Calculated properties

| crystal | symmetry | theory | remark | alloy formation enthalpy from the Pmm2 parent compounds La2AuAg3 and La2AuZn3 [meV per atom] |
|---|---|---|---|---|
| La2AuZnAg2 | Cm | r²SCAN+SOC | doubtful: it includes the strain energy of another functional's geometry | -9.273 |